HISS gives near-interface V_N in a SiO2/Si3N4 stack (4.6 Å into a-Si3N4 from interface 1, 3 Si neighbors, EF = E_VBM(a-Si3N4), N2 molecule reference) (remark: one site in one model; not converged with the cell's size; not checked against measurements) a defect formation energy E_f for q = +2 of -0.04 eV, a defect formation energy E_f for q = +1 of 0.69 eV and a defect formation energy E_f for q = -3 of 17.10 eV. RPBE//rev-vdW-DF2 predicts that CHCHCHCC on Ni-terminated delta-Ni2Si(100) (axes b < a < c) (remark: the same calculation in rev-vdW-DF2 missed its lab check) has a ΔE_form (ref. CH4(g) and H2(g)) of 8.32 eV. rev-vdW-DF2 predicts that SiH2SiH2 adsorbed on Si-terminated IrSi(011) (axes b < a < c) (remark: this method missed its lab check; an adsorbate has partly split; a pose with a barely broken bond is lower; some starts fell apart, so it may be short-lived) has a ΔE_form (ref. SiH4(g) and H2(g)) of -1.82 eV. rev-vdW-DF2 gives RuCl on Al-terminated RuAl(100) with 5.6 preadsorbed CH3 per nm² (periodic surface cell of 1.07 square nanometres) (remark: this method missed its lab check on clean surfaces) a formation energy, ΔE_form, using solid Ru, HCl gas and H2 gas as references of -0.03 eV and a weakening of adsorption relative to the clean surface (positive if weaker) of 0.43 eV. optB88-vdW//rev-vdW-DF2 gives Ni(CH2CHCH2)(CH2CHCH) on Al/Ni-terminated NiAl(110) (remark: the same calculation in rev-vdW-DF2 missed its lab check) a formation energy, ΔE_form, using solid Ni, CH4 gas and H2 gas as references of 6.21 eV. HSE06 gives chlorine incorporated in place of oxygen in an amorphous InGaZnO4 network quenched at 270 kelvin per picosecond (O site with d(O–Ga) = 1.83 Å, d(O–Zn) = 2.02 Å and d(O–In) = 2.14, 2.21 Å in the defect-free cell, εF at CBM, μ = ½E(Cl2) and ½E(O2)) (remark: a learned potential made the glass; not checked against measurements; one site in one model; includes a lasting rearrangement of the glass) an E^f (q = -1) of 3.72 eV. r2SCAN predicts that interstitial O in amorphous In-Zn oxide (In:Zn = 1:5) (at a site where it rests at charge 0 as a peroxide ion, with O bonded to Zn at 1.99 Å, Zn at 2.01 Å, Zn at 2.30 Å, and O bonded to Zn at 1.96 Å, Zn at 2.05 Å, Fermi level at the conduction band minimum, against ½O2) (remark: a learned potential made the glass; not checked against measurements, and a related check on crystals missed; a single hole may be bound too weakly; one site in one model) has an E^f (q = -1) of 0.62 eV. RPBE//rev-vdW-DF2 predicts that SiF3 adsorbed on Ir(211) (remark: the same calculation in rev-vdW-DF2 missed its lab check) has an E_f [HF(g)/SiH4(g)/H2(g) reference] of -4.38 eV.